DFT results

## Zr₇Al₂MgN₁₁ [Cm]
r²SCAN results
density: 5.60 g/cm³
energy above competing phases: 67 meV/atom

## ordered Ga₀.₇₅Al₀.₂₅N [Pmn2₁]
G0W0@r2SCAN (with r2SCAN's spin-orbit coupling added) results
calculated least direct gap by G0W0 with spin-orbit coupling: 4.19 eV
calculated excess of the least direct gap over the band gap by G0W0 with spin-orbit coupling: 0.00 eV